First-principles data

When tetragonal ordered CuBr0.5Cl0.5 (space group No. 115) is calculated with GFN1-xTB (tight binding), the mixing energy relative to CuBr and CuCl in the F-43m structure is -4.045 meV per atom.